Simulation summary

Compound & System & Method & Remark & Result \\
\hline
reaction Rh(acac)(cod)* → Rh(CH3C(O)CHC(CH2)O)(cod)* + H* on Rh(111) precovered with 2.5 CH3 per nm² & 1.57 nm² cell, acac: acetylacetonate, cod: 1,5-cyclooctadiene & harmonic transition-state theory on RPBE//rev-vdW-DF2 & the layer rearranges into a higher form than its reference, and a lower one may exist; the search may have missed a lower arrangement of the layer; may be too fast, as any rise to the separated fragments isn't counted; the reactant is unbound in this method, so this means little & log10 of the forward rate constant in s⁻¹ at 200 °C 7.8; log10 of the forward rate constant in s⁻¹ at 300 °C 8.7; log10 of the forward rate constant in s⁻¹ at 400 °C 9.3 \\
the reaction Ru(CH2CHCH2)2* + O* → Ru(CH2CHCH2)(CH2CHCH)* + OH* on Ru(0001) & - & harmonic transition-state theory on RPBE//rev-vdW-DF2 & a lower path, on which other bonds change too, may exist; the barrier may be far too high, as the path may not begin at the reactant's lowest pose & log10(kf/s⁻¹) at 200 °C, per site at unit coverages -0.7; log10(kf/s⁻¹) at 300 °C, per site at unit coverages 1.8; log10(kf/s⁻¹) at 400 °C, per site at unit coverages 3.6; log10 of the reverse rate constant in s⁻¹ at 300 °C, per site at unit coverages 2.5 \\
Ta(NH2)F3* → Ta(NH)F3* + H* on the N-terminated ε-TaN(10-11) surface & - & harmonic transition-state theory on optB88-vdW//rev-vdW-DF2 & the same calculation in rev-vdW-DF2 missed its lab check on barriers & log10 of the forward rate constant in s⁻¹ at 200 °C 2.5; log10 of the forward rate constant in s⁻¹ at 300 °C 4.3; log10 of the forward rate constant in s⁻¹ at 400 °C 5.6; log10 of the reverse rate constant in s⁻¹ at 300 °C, per site at unit coverages -6.4 \\
loss of a C atom from CH2C* to the Cu(111) surface, leaving CH2* + C* & - & harmonic transition-state theory on optB88-vdW//rev-vdW-DF2 & the same calculation in rev-vdW-DF2 missed its lab check on barriers & log10 of the forward rate constant in s⁻¹ at 200 °C -15.3; log10 of the forward rate constant in s⁻¹ at 300 °C -10.4; log10 of the forward rate constant in s⁻¹ at 400 °C -7.1; log10 of the reverse rate constant in s⁻¹ at 300 °C, per site at unit coverages 10.6 \\
reaction Co(tmeda)Cl2* → CoCl2* + tmeda* on Si-terminated CoSi2(111) & tmeda: tetramethylethylenediamine & harmonic transition-state theory on rev-vdW-DF2 & this method missed its lab check on barriers; the barrier may be far too high, as the path may not begin at the reactant's lowest pose; only an estimate, as no saddle converged & log10 of the forward rate constant in s⁻¹ at 200 °C 7.4; log10 of the forward rate constant in s⁻¹ at 300 °C 8.0; log10 of the forward rate constant in s⁻¹ at 400 °C 8.5; log10 of the reverse rate constant in s⁻¹ at 300 °C, per site at unit coverages 0.2; log10 of the probability of reaction per surface impingement from the gas at 300 °C 0.0 \\
reaction Cu(dmap)* + H* → Cu* + Hdmap* on Al-terminated θ-CuAl2(001) & Hdmap: 1-dimethylamino-2-propanol, dmap: 1-dimethylamino-2-propoxide & harmonic transition-state theory on RPBE//rev-vdW-DF2 & the saddle is only one stage's, and another may be higher; DFT didn't follow the whole path & log10(kf/s⁻¹) at 200 °C, per site at unit coverages -3.5; log10(kf/s⁻¹) at 300 °C, per site at unit coverages -0.5; log10(kf/s⁻¹) at 400 °C, per site at unit coverages 1.6 \\
reaction ScCp2* + AlH(CH3)2Cl* → Sc(CH3)Cp2* + AlH(CH3)Cl* on Al/Sc-terminated Al3Sc(111) & - & harmonic transition-state theory on optB88-vdW//rev-vdW-DF2 & the same calculation in rev-vdW-DF2 missed its lab check on barriers; only an estimate, as no saddle converged & log10(kf/s⁻¹) at 200 °C, per site at unit coverages 0.5; log10(kf/s⁻¹) at 300 °C, per site at unit coverages 2.5; log10(kf/s⁻¹) at 400 °C, per site at unit coverages 3.9; log10 of the reverse rate constant in s⁻¹ at 300 °C, per site at unit coverages 5.8 \\
the reaction Al(CH3)I* → Al(CH3)* + I* on Mo(111) & - & harmonic transition-state theory on rev-vdW-DF2 & this method missed its lab check on barriers; no saddle, as the path falls straight to the products & log10 of the forward rate constant in s⁻¹ at 200 °C 12.7; log10 of the forward rate constant in s⁻¹ at 300 °C 12.7; log10 of the forward rate constant in s⁻¹ at 400 °C 12.7; log10 of the reverse rate constant in s⁻¹ at 300 °C, per site at unit coverages 7.3 \\
reaction cyclo[CH(SiI)CHCHCHCH]* → cyclo[CH(Si)CHCHCHCH]* + I* on Si-terminated hexagonal MoSi2(10-11) & - & harmonic transition-state theory on r²SCAN+rVV10//rev-vdW-DF2 & the same calculation in rev-vdW-DF2 missed its lab check on barriers & log10 of the forward rate constant in s⁻¹ at 200 °C 5.9; log10 of the forward rate constant in s⁻¹ at 300 °C 7.0; log10 of the forward rate constant in s⁻¹ at 400 °C 7.8 \\
the reaction CH3CH(C)NCHCNCCH* → CH3CH(C)NCHCNC* + CH* on Ni(111) & - & harmonic transition-state theory on optB88-vdW//rev-vdW-DF2 & the same calculation in rev-vdW-DF2 missed its lab check on barriers; the saddle has no imaginary mode on a rigid slab; the surface itself rearranges & log10 of the forward rate constant in s⁻¹ at 200 °C 3.7; log10 of the forward rate constant in s⁻¹ at 300 °C 5.2; log10 of the forward rate constant in s⁻¹ at 400 °C 6.3; log10 of the reverse rate constant in s⁻¹ at 300 °C, per site at unit coverages 3.3 \\
SiHF3* dissociation to SiHF2* + F* on the CoSi(100) surface exposing both Co and Si & - & harmonic transition-state theory on rev-vdW-DF2 & this method missed its lab check on barriers & log10 of the forward rate constant in s⁻¹ at 200 °C 6.1; log10 of the forward rate constant in s⁻¹ at 300 °C 7.1; log10 of the forward rate constant in s⁻¹ at 400 °C 7.9; log10 of the reverse rate constant in s⁻¹ at 300 °C, per site at unit coverages 9.9; log10 of the probability of reaction per surface impingement from the gas at 300 °C 0.0 \\
the reaction SiHI3* → SiI3* + H* on Si-terminated TaSi2(10-12) & - & harmonic transition-state theory on r²SCAN+rVV10//rev-vdW-DF2 & the same calculation in rev-vdW-DF2 missed its lab check on barriers & log10 of the forward rate constant in s⁻¹ at 200 °C 11.2; log10 of the forward rate constant in s⁻¹ at 300 °C 11.5; log10 of the forward rate constant in s⁻¹ at 400 °C 11.7; log10 of the reverse rate constant in s⁻¹ at 300 °C, per site at unit coverages 0.5; log10 of the probability of reaction per surface impingement from the gas at 300 °C -0.6 \\
SiCl2* dissociation to SiCl* + Cl* on the Ti5Si3(0001) surface exposing both Si and Ti & - & harmonic transition-state theory on RPBE//rev-vdW-DF2 & the program warned about an electronic state; its magnetic state may differ from rev-vdW-DF2's; the barrier may be too low, as DFT didn't follow the whole path; the saddle is mainly another motion than the bond's breaking & log10 of the forward rate constant in s⁻¹ at 200 °C 8.3; log10 of the forward rate constant in s⁻¹ at 300 °C 9.1; log10 of the forward rate constant in s⁻¹ at 400 °C 9.7 \\
the reaction N2H4* → NH2NH* + H* on Ir(111) precovered with 1.2 (MeCp) per nm² & 1.61 nm² cell & harmonic transition-state theory on optB88-vdW//rev-vdW-DF2 & the same calculation in rev-vdW-DF2 missed its lab check on clean surfaces' barriers & log10 of the forward rate constant in s⁻¹ at 200 °C 5.4; log10 of the forward rate constant in s⁻¹ at 300 °C 6.5; log10 of the forward rate constant in s⁻¹ at 400 °C 7.3; log10 of the reverse rate constant in s⁻¹ at 300 °C, per site at unit coverages 5.7 \\
the reaction SiH2OC(CH3)(CHC(CH3)(O))* → acac* + SiH2* on Ni/Si-terminated NiSi(111) & acac: acetylacetonate & harmonic transition-state theory on rev-vdW-DF2 & this method missed its lab check on barriers; a lower path, on which other bonds change too, may exist & log10 of the forward rate constant in s⁻¹ at 200 °C 3.5; log10 of the forward rate constant in s⁻¹ at 300 °C 5.3; log10 of the forward rate constant in s⁻¹ at 400 °C 6.7; log10 of the reverse rate constant in s⁻¹ at 300 °C, per site at unit coverages 3.6 \\
reaction Ru(chd)* → Ru* + chd* on Al-terminated RuAl(100) precovered with 9.3 Al per nm² & 1.07 nm² cell, chd: 1,3-cyclohexadiene & harmonic transition-state theory on rev-vdW-DF2 & this method missed its lab check on clean surfaces' barriers; only an estimate, as no saddle converged & log10 of the forward rate constant in s⁻¹ at 200 °C -7.4; log10 of the forward rate constant in s⁻¹ at 300 °C -3.7; log10 of the forward rate constant in s⁻¹ at 400 °C -1.1; log10 of the reverse rate constant in s⁻¹ at 300 °C, per site at unit coverages 3.1 \\